Task: estimate the r2SCAN's bands fitted to HSE06's (with spin-orbit coupling) result for Mg2HgTe3 (space group Fdd2, no. 43) (temperature: 900, bands: hse06, carriers: holes, doping: 19).
Answer: HSE06 band gap of the underlying bands, including spin–orbit coupling 1.71 eV

Q: What does r2SCAN's bands fitted to HSE06's (with spin-orbit coupling) give for Ba2AgAsTe (space group P63/mmc, no. 194) (temperature: 300, bands: hse06, carriers: holes, doping: 19)?
A: The HSE06 band gap of the underlying bands, including spin–orbit coupling is 1.10 eV.

Task: estimate the r2SCAN's bands fitted to HSE06's (with spin-orbit coupling) result for CsSnSb (space group P3m1, no. 156) (temperature: 600, bands: hse06, carriers: holes, doping: 19).
Answer: HSE06 band gap of the underlying bands, including spin–orbit coupling 0.27 eV

Q: What does r2SCAN's bands fitted to HSE06's (with spin-orbit coupling) give for Ag2ZnGeTe4 (space group I-4, no. 82) (temperature: 600, bands: hse06, carriers: electrons, doping: 19)?
A: The HSE06 band gap of the underlying bands, including spin–orbit coupling is 0.72 eV.

Task: estimate the r2SCAN's bands fitted to HSE06's (with spin-orbit coupling) result for Tl2Ni2O7 (space group Imma, no. 74).
Answer: HSE06 band gap of the underlying bands, including spin–orbit coupling 1.99 eV

Q: What does r2SCAN's bands fitted to HSE06's (with spin-orbit coupling) give for ScInSe2 (space group R-3m, no. 166) (temperature: 300, bands: hse06, carriers: electrons, doping: 19)?
A: The HSE06 band gap of the underlying bands, including spin–orbit coupling is 0.44 eV.

Task: estimate the r2SCAN's bands fitted to HSE06's (with spin-orbit coupling) result for Au3TaTe4 (space group P-43m, no. 215) (temperature: 600, bands: hse06, carriers: holes, doping: 19).
Answer: HSE06 band gap of the underlying bands, including spin–orbit coupling 1.65 eV

Q: What does r2SCAN's bands fitted to HSE06's (with spin-orbit coupling) give for germanium(II) iodide (space group P63/mmc, no. 194) (temperature: 600, bands: hse06, carriers: electrons, doping: 19)?
A: The HSE06 band gap of the underlying bands, including spin–orbit coupling is 1.98 eV.

Q: What does r2SCAN's bands fitted to HSE06's (with spin-orbit coupling) give for pyrite-type ZnSe2 (space group Pa-3) (temperature: 600, bands: hse06, carriers: electrons, doping: 19)?
A: The HSE06 band gap of the underlying bands, including spin–orbit coupling is 1.65 eV.

Q: What does r2SCAN's bands fitted to HSE06's (with spin-orbit coupling) give for CsAu3S2 (space group P-3m1, no. 164) (temperature: 900, bands: hse06, carriers: holes, doping: 19)?
A: The HSE06 band gap of the underlying bands, including spin–orbit coupling is 2.70 eV.

Task: estimate the r2SCAN's bands fitted to HSE06's (with spin-orbit coupling) result for BiGeTe3 (space group Cmc21, no. 36) (temperature: 900, bands: hse06, carriers: holes, doping: 19).
Answer: HSE06 band gap of the underlying bands, including spin–orbit coupling 0.20 eV

Q: What does r2SCAN's bands fitted to HSE06's (with spin-orbit coupling) give for Ag4WO5 (space group I-4) (temperature: 600, bands: hse06, carriers: holes, doping: 19)?
A: The HSE06 band gap of the underlying bands, including spin–orbit coupling is 1.76 eV.

Q: What does r2SCAN's bands fitted to HSE06's (with spin-orbit coupling) give for Ag2AuSn5P6 (space group Cm, no. 8)?
A: The HSE06 band gap of the underlying bands, including spin–orbit coupling is 0.91 eV.

Q: What does r2SCAN's bands fitted to HSE06's (with spin-orbit coupling) give for CdTe2 (space group Pnnm) (temperature: 600, bands: hse06, carriers: holes, doping: 19)?
A: The HSE06 band gap of the underlying bands, including spin–orbit coupling is 0.47 eV.

Task: estimate the r2SCAN's bands fitted to HSE06's (with spin-orbit coupling) result for Cu6TaNbTe8 (space group F-43m, no. 216) (temperature: 900, bands: hse06, carriers: electrons, doping: 19).
Answer: HSE06 band gap of the underlying bands, including spin–orbit coupling 1.55 eV

Task: estimate the r2SCAN's bands fitted to HSE06's (with spin-orbit coupling) result for ZnSb2 (space group P21/c) (temperature: 600, bands: hse06, carriers: holes, doping: 19).
Answer: HSE06 band gap of the underlying bands, including spin–orbit coupling 0.79 eV

Q: What does r2SCAN's bands fitted to HSE06's (with spin-orbit coupling) give for Ba3Al2Sb4 (space group C2/c, no. 15) (temperature: 900, bands: hse06, carriers: holes, doping: 19)?
A: The HSE06 band gap of the underlying bands, including spin–orbit coupling is 1.12 eV.

Task: estimate the r2SCAN's bands fitted to HSE06's (with spin-orbit coupling) result for RbBaYWO6 (space group P4/nmm, no. 129).
Answer: HSE06 band gap of the underlying bands, including spin–orbit coupling 3.90 eV

Q: What does r2SCAN's bands fitted to HSE06's (with spin-orbit coupling) give for Cd4TeSe3 (space group Pmm2)?
A: The HSE06 band gap of the underlying bands, including spin–orbit coupling is 1.16 eV.

Q: What does r2SCAN's bands fitted to HSE06's (with spin-orbit coupling) give for W3Te4Se2 (space group C2/c, no. 15) (temperature: 900, bands: hse06, carriers: electrons, doping: 19)?
A: The HSE06 band gap of the underlying bands, including spin–orbit coupling is 1.28 eV.

Task: estimate the r2SCAN's bands fitted to HSE06's (with spin-orbit coupling) result for KBaBiUO7 (space group Ama2, no. 40).
Answer: HSE06 band gap of the underlying bands, including spin–orbit coupling 2.81 eV

Q: What does r2SCAN's bands fitted to HSE06's (with spin-orbit coupling) give for Mg6As3P (space group P-3m1) (temperature: 900, bands: hse06, carriers: electrons, doping: 19)?
A: The HSE06 band gap of the underlying bands, including spin–orbit coupling is 1.59 eV.

Q: What does r2SCAN's bands fitted to HSE06's (with spin-orbit coupling) give for TlCuO (space group I41/a, no. 88) (temperature: 900, bands: hse06, carriers: electrons, doping: 19)?
A: The HSE06 band gap of the underlying bands, including spin–orbit coupling is 1.24 eV.

Task: estimate the r2SCAN's bands fitted to HSE06's (with spin-orbit coupling) result for Hg2CdZnS4 (space group I-42m, no. 121) (temperature: 600, bands: hse06, carriers: holes, doping: 19).
Answer: HSE06 band gap of the underlying bands, including spin–orbit coupling 1.42 eV

Task: estimate the r2SCAN's bands fitted to HSE06's (with spin-orbit coupling) result for ordered GeSe0.5S0.5 (space group Pmc21, no. 26).
Answer: HSE06 band gap of the underlying bands, including spin–orbit coupling 1.36 eV

Task: estimate the r2SCAN's bands fitted to HSE06's (with spin-orbit coupling) result for ordered PbAs0.25P0.75 (space group R-3, no. 148).
Answer: HSE06 band gap of the underlying bands, including spin–orbit coupling 1.29 eV

Q: What does r2SCAN's bands fitted to HSE06's (with spin-orbit coupling) give for Na3HTe (space group Pm-3m) (temperature: 900, bands: hse06, carriers: holes, doping: 19)?
A: The HSE06 band gap of the underlying bands, including spin–orbit coupling is 3.49 eV.

Task: estimate the r2SCAN's bands fitted to HSE06's (with spin-orbit coupling) result for BaCu2GeSe4 (space group P3121, no. 152).
Answer: HSE06 band gap of the underlying bands, including spin–orbit coupling 1.60 eV

Q: What does r2SCAN's bands fitted to HSE06's (with spin-orbit coupling) give for Lu3Au3Bi2Sb2 (space group I213, no. 199) (temperature: 600, bands: hse06, carriers: holes, doping: 19)?
A: The HSE06 band gap of the underlying bands, including spin–orbit coupling is 0.53 eV.

Q: What does r2SCAN's bands fitted to HSE06's (with spin-orbit coupling) give for Na2InAlGe4 (space group Cc, no. 9) (temperature: 900, bands: hse06, carriers: electrons, doping: 19)?
A: The HSE06 band gap of the underlying bands, including spin–orbit coupling is 0.75 eV.

Task: estimate the r2SCAN's bands fitted to HSE06's (with spin-orbit coupling) result for sulvanite-type copper tantalum telluride (temperature: 300, bands: hse06, carriers: holes, doping: 19).
Answer: HSE06 band gap of the underlying bands, including spin–orbit coupling 1.58 eV

Task: estimate the r2SCAN's bands fitted to HSE06's (with spin-orbit coupling) result for TaCoSi (space group F-43m, no. 216) (temperature: 300, bands: hse06, carriers: holes, doping: 19).
Answer: HSE06 band gap of the underlying bands, including spin–orbit coupling 1.67 eV